Computed values

Formula, Symmetry, System, measured, Theory, Remark, Result
orthorhombic Cu2GeS2Se, Imm2, "(010) slab, 16.8 Å thick", -, GAM, doubtful: it includes the strain energy of another functional's geometry, surface energy 0.27 J/m2
trigonal Zr5Te6, P-3m1, "phosphorus-on-tellurium substitution (P_Te) (site 3 of 3), substituted fraction x = 1/18", -, OFR2, -, density of states within about 0.4 eV of the Fermi level 0.604 states/eV per atom
In3Al2Ga2P2As5, Cm, -, -, DFT (LDA), -, volume 23.7 Å³/atom
monoclinic SrGeN2, P21/c, -, -, DFT-PBEsol, -, shear modulus (Hill average) 30.36 GPa; Young's modulus (Hill average) 82.41 GPa; Poisson's ratio (Hill average) 0.357; longitudinal speed of sound in a polycrystal 5.126 km/s; transverse speed of sound in a polycrystal 2.416 km/s
RaCd2P2, P-3m1, "(11-20) surface, 11.0 Å film", -, DFT-HSE06, -, ionization potential 4.07 eV
MoRu2Al, P4/mmm, "(110) surface, 6.3 Å film", -, DFT-HSE06, -, density of states within about 0.2 eV of the Fermi level 0.589 states/eV per atom
TiAgZn6, P4/mmm, "Zr substituting for Ti, 1 in 4", -, DFT-r2SCAN, -, density of states within about 0.4 eV of the Fermi level 0.332 states/eV per atom
rhombohedral Ni2CuGe4, R-3m, "(10-11) slab, 9.8 Å thick", -, DFT-r2SCAN, -, mean distance to the nearest neighbour 2.377 Å; distance between the film's outermost nuclei 8.357 Å; shortest distance between two atoms 2.347 Å
tetragonal BaIrNiSi2, I-4m2, "(100) slab, 8.0 Å thick", -, DFT-HSE06, -, density of states within about 0.2 eV of the Fermi level 0.386 states/eV per atom
Ta4AuSiC2, P-6m2, "neutral C vacancy, 32-atom cell", -, HSEsol, -, density of states within about 0.4 eV of the Fermi level 0.365 states/eV per atom
tetragonal Hf3Mn2Pd, P4/mmm, "(110) slab, 6.7 Å thick", -, DFT-r2SCAN, -, work function 4.12 eV
cubic NbCr, Pm-3m, -, -, DFT-PBEsol, -, bulk modulus 223 GPa
trigonal ZrTiSe2Te2, P3m1, "neutral zirconium vacancy (V_Zr), 24-atom supercell, referenced to the pure elements", -, rev-vdW-DF2, -, formation energy 4.82 eV
orthorhombic SiTe, Cmc21, "ultrathin sheet, 3 monolayers", "bulk SiTe (amorphous): optical gap 1.24 eV (mobility edge to mobility edge transition, pump-probe reflectivity)", HISS+SOC, -, calculated band gap 1.31 eV
monoclinic Hf2PdSi2, C2/m, "germanium-on-silicon substitution (Ge_Si) (next to 5 Hf, 3 Pd and 1 Si), substituted fraction x = 1/12", -, DFT-HSE06, -, density of states within about 0.4 eV of the Fermi level 0.309 states/eV per atom
monoclinic BiSb2GaTe6, Cm, "ultrathin sheet, 3 monolayers", -, HSE06+D3, -, ionization potential 5.06 eV
monoclinic Hf2Zr2GaSi, C2, -, -, DFT-HSE06, -, bulk modulus 129 GPa
trigonal MgCdZn6O8, P3m1, "neutral zinc vacancy (V_Zn) (site 2 of 2), 32-atom supercell, referenced to the pure elements", -, SCAN+rVV10, doubtful: it includes the strain energy of another functional's geometry, formation energy 6.12 eV
Au2ZnAt4, I-42m, "(101) surface, 11.4 Å film", -, HSEsol, -, calculated smallest direct gap 1.816 eV
orthorhombic Fe5Sn3, Cmmm, -, "Fe5Sn3 (B8_2, P63/mmc): ordered moment 2.1 μB (for Fe, 77 K)", DFT-r2SCAN, -, density of states within about 0.4 eV of the Fermi level 0.684 states/eV per atom; spin polarisation near the Fermi level -60.59 %; largest spin moment on one atom 2.912 μB
InGa3As2Sb2, Fmm2, -, -, DFT-PBEsol, -, formation energy -0.16 eV/atom
tetragonal LaRhNiP2, P4/nmm, "(100) slab, 10.2 Å thick", -, HISS, -, work function 3.88 eV
monoclinic MnNi4Ge, C2/m, -, -, PET-OMat-S (machine-learned potential), -, lowest optical phonon at the zone centre (negative if imaginary) 147.6 cm⁻¹
tetragonal MgCu2SnTe4, I-42m, -, -, r²SCAN0, doubtful, calculated widest gap near the Fermi level 1.635 eV
monoclinic AgAuC2N2S2, Cc, -, -, DFT-PBEsol, -, formation energy 0.28 eV/atom
monoclinic Hf3SnSe8, P2/m, "neutral tin on the selenium site (Sn_Se) (site 2 of 3), 24-atom supercell, referenced to the pure elements", -, MACE-MPA-0+D3(BJ) (machine-learned potential), -, formation energy 1.49 eV
tetragonal TiZnBi, I4/mmm, "(100) slab, 12.5 Å thick", -, DFT-HSE06, -, calculated band gap 0.00 eV
monoclinic Fe4Ir3Ni, C2/m, "copper-on-iron substitution (Cu_Fe), substituted fraction x = 1/16", -, DFT-PBEsol, not the ground state, density of states within about 0.4 eV of the Fermi level 1.246 states/eV per atom; spin polarisation near the Fermi level 9.44 %; net spin moment of the cell 33.85 μB; largest spin moment on one atom 2.304 μB
monoclinic Na2HgF4, C2/m, "(001) slab, 5.1 Å thick", -, DFT-HSE06, -, calculated band gap 4.52 eV
orthorhombic Al5PAsSb3, Imm2, "(010) slab, 6.3 Å thick", -, SOGGA, -, calculated band gap 0.00 eV
tetragonal Sc5Pd2Au, I4/mcm, "neutral scandium on the gold site (Sc_Au), 32-atom supercell, referenced to the pure elements", -, r²SCAN+SOC, doubtful: it includes the strain energy of another functional's geometry, formation energy 2.47 eV
orthorhombic Mg2Cd3Se2Te3, Imm2, "neutral tellurium vacancy (V_Te) (next to 4 Mg), 30-atom host supercell", -, HSEsol, -, calculated widest gap near the Fermi level 1.210 eV; calculated gap between filled and empty levels 1.210 eV